{"formula": "dehydroxylated α-quartz SiO2(0001) with siloxane bridges", "case": "etch step (*O)SiF3 + Cl2(g) → *OCl + SiClF3(g) (Cl2 breaking the last Si-O back bond; once the site has reacted with 3 HF), simulation cell of 1.44 nm²", "xc": "transition-state theory on HSE06-D3(BJ)//r2SCAN+rVV10 with a CCSD(T) cluster correction", "remark": "r2SCAN+rVV10 missed its lab check on barriers; a lower path may exist", "log10 reaction rate (s⁻¹ per free site, from gas, 1 Torr, 25 °C)": -51.7, "log10 reaction rate (s⁻¹ per free site, from gas, 1 Torr, 250 °C)": -28.7, "log10 reaction rate (s⁻¹ per free site, from gas, 1 Torr, 600 °C)": -16.3, "log₁₀ of the surface reaction rate constant k (s⁻¹) from the adsorbed state at 25 °C": -45.5, "log₁₀ of the surface reaction rate constant k (s⁻¹) from the adsorbed state at 250 °C": -21.2}
{"formula": "step SiH4* + Br* -> SiH3* + HBr* on Si-terminated tetragonal MoSi2(112) at 6.5 Br per nm² precoverage", "case": "in-plane cell area 1.24 nm²", "xc": "r2SCAN+rVV10//rev-vdW-DF2", "remark": "the same calculation in rev-vdW-DF2 missed its lab check on clean surfaces' barriers; the layer has a lower arrangement that the search missed; the surface itself rearranges; the layer rearranges into a higher form than its reference, and a lower one may exist", "TS energy shift, covered minus clean surface, gas-referenced [eV]": 1.35}
{"formula": "α-aluminum(III) oxide", "case": "interstitial Ir atom, charge +2, spin 1/2, about Ci symmetry, nucleus: Ir with 6 O at 2.03 to 2.22 Å and 2 Al at 2.29 Å, part of the defect and with the most spin", "xc": "DFT-HSE06", "remark": "transition-metal guests' couplings missed their lab check; much of the isotropic part may be the PAW potential's error; the PAW potential made test molecules' isotropic parts too large; the orbital term is left out, and may be large; the isotropic part lacks core polarization; in a test radical the isotropic part was over 25% off the all-electron value", "smallest-magnitude principal value of the ¹⁹³Ir hyperfine tensor [MHz]": 12.1, "principal value of A(¹⁹³Ir) of intermediate magnitude [MHz]": 15.7, "¹⁹³Ir A-tensor principal component of greatest magnitude [MHz]": 68.0}
{"formula": "substitutional Hf on the Ru site in amorphous Ru50Zr50", "case": "site average", "xc": "DFT-r2SCAN", "remark": "this method missed its lab check; a learned potential made the glass; some hops differ from the host atom's; only 2 sites gave a value; sites were chosen for an easy hop of the host's atom", "difference in vacancy-mediated diffusion activation energy from Ru self-diffusion, taken as barrier difference less vacancy binding energy [eV]": 0.10}